First-principles data

Compound  Symmetry  Case  Functional  Remark  Result  experimental value
Ta5RuGe2  P-4m2  using the V5RuGe2 cell parameters  PBEsol  -  computed band gap 0.0 eV  -
CuAlSnSe4  Imma  -  HSE06  -  computed band gap 0.7 eV  CuAlSnSe4 (tetragonal): band gap 1.9 eV
In2PAs  Pm  (100)-plane biaxial strain: +1.5%  HSE06  -  computed band gap 0.7 eV  -
LiAgBi2Se4  P2/m  -  BEEF-vdW  doubtful: it includes the strain energy of another functional's geometry  formation energy -0.5 eV/atom  -
PdSiSe3  C2/m  -2% uniaxial strain along [100]  r2SCAN+rVV10  -  volume 24 Å³/atom  -
Rh3Ni  P6_3/mmc  at 8 gigapascals  vdW-DF-cx  -  net magnetic moment 0.4 μB/atom  -
FeMn4In5  P4/mmm  -  PBEsol  -  density of states within about 0.2 eV of the Fermi level 0.770 states/eV per atom; spin polarisation near the Fermi level -33.87 %; largest spin moment on one atom 2.873 μB  -
La2Au3Al4Ge  P-4m2  -2% axial strain in the [100] direction  HSE12+SOC  -  computed band gap 0.0 eV  -
CrNb2CN2  P-3m1  -  PBEsol  -  volume 10 Å³/atom  -
ZrTl6  Fm-3m  using the ZrIn6 cell parameters  HSE06  -  bulk modulus 83 GPa  -
Li3ScBi2  P-3m1  on the lattice of Li3YBi2  HSE06  -  density of states within about 0.2 eV of the Fermi level 0.072 states/eV per atom  -
W2V2S5Te3  Pm  -0.75% biaxial strain in the (100) plane  rev-vdW-DF2  -  density of states within about 0.4 eV of the Fermi level 0.577 states/eV per atom; energy relative to the unstrained cell 0.821 meV/atom; mean in-plane stress, positive in tension -0.753 GPa  -
Co3Zn2Si  P-3m1  -  optPBE-vdW  -  volume 11 Å³/atom  -
Sr3Ca3Zn2  Pmma  -  r2SCAN  -  density of states within about 0.4 eV of the Fermi level 0.937 states/eV per atom  -
UPtSn  P-62m  -  optB86b-vdW  doubtful: it includes the strain energy of another functional's geometry  formation energy -0.5 eV/atom  -
Zr3AlO  Cmcm  -  PBEsol  -  lowest optical phonon at the zone centre (negative if imaginary) 112.9 cm⁻¹  -